Computed values

PBE+D3(BJ) predicts that a neutral S vacancy (V_S) (next to 3 Ta) in trigonal S2Se2TaW [P3m1] (24-atom host supercell) (remark: doubtful) has a N(E) within ~0.4 eV of EF of 0.328 states/eV per atom.
PBE+rVV10L predicts that a neutral Ta vacancy (V_Ta) in trigonal C3NbTaTi [P3m1] (pure-element reservoirs, 24-atom supercell) (remark: doubtful: it includes the strain energy of another functional's geometry) has a ΔEf of 5.60 eV.
GGA-PBEsol predicts that the (010) surface of Hf4CN [Cmmm] (7.6 Å film) (remark: doubtful: it includes the strain energy of another functional's geometry) has an E_surf of 2.34 J m⁻².
AM05 gives pyrite-type IrO2 a N(E) within ~0.4 eV of EF of 0.619 states/eV per atom.
GGA-PBE gives tetragonal FeNi2 [I4/mmm] a unit cell dimension a of 2.518 Å and a lattice parameter c of 10.59 Å.
DFT-LDA gives a Zn atom occupying a Co lattice site (Zn_Co) in tetragonal CoFe2Ni [P4/mmm] (x_Zn = 25%) a N(E) within ~0.4 eV of EF of 1.172 states/eV per atom, a degree of spin polarisation around EF of -69.67 %, a net spin magnetization integrated over the cell of 29.19 μB and a maximum local spin moment of 2.694 μB.
PBE+D3(BJ) gives the (100) surface of BaCdSbF [P4/nmm] (9.3 Å film) a calculated lowest direct bandgap of 0.834 eV.
HSE predicts that a Cd atom occupying a Ga lattice site (Cd_Ga) in rhombohedral GaIn2O6Sc [R3] (1 of 4 replaced) has a calculated largest gap near EF of 3.124 eV, a calculated HOMO-LUMO energy gap ΔEHL of 0.000 eV, a net spin magnetization integrated over the cell of 1 μB and a maximum local spin moment of 0.130 μB.
GGA-PBE predicts that monoclinic C2GeSi4Sn [Cm] has a N(E) within ~0.4 eV of EF of 0.123 states/eV per atom and a mixing enthalpy with respect to P3m1 Si4Ge3Sn and P3m1 Si4C3Sn of 105.3 meV atom⁻¹.
r²SCAN predicts that a nanosheet of HSi3 (outermost H replaced by Br) has an electron affinity (EA) of 4.42 eV.
PBE0@PBE predicts that cubic AgCsF6GaK [F-43m] has a calculated band-gap energy of 5.30 eV.
GGA-PBEsol predicts that the (11-20) surface of wurtzite InN [P63mc] (5.3 Å film) has an E_surf of 1.49 J m⁻².
GGA-PBE gives a Hg atom occupying an Al lattice site (Hg_Al) (next to 3 As and 1 P) in trigonal Al2AsGaP2 [P3m1] (1 of 8 replaced) (remark: doubtful: it includes the strain energy of another functional's geometry) an energy of substitution of 2.08 eV.
GGA-PBE gives the (11-20) facet of rhombohedral Al5AsP4 [R3m] (7.8 Å thin film) an IP of 5.65 eV.
rev-vdW-DF2 gives rhombohedral BiGeSbSe4 [R3m] a unit cell dimension a of 4.064 Å and a lattice parameter c of 39.04 Å.
PET-MAD-S 1.6 (machine-learned potential) predicts that a neutral C vacancy (V_C) (site 2 of 3) in rhombohedral C3Hf2Zr2 [R3m] (pure-element reservoirs, 28-atom supercell) has a ΔEf of 2.17 eV.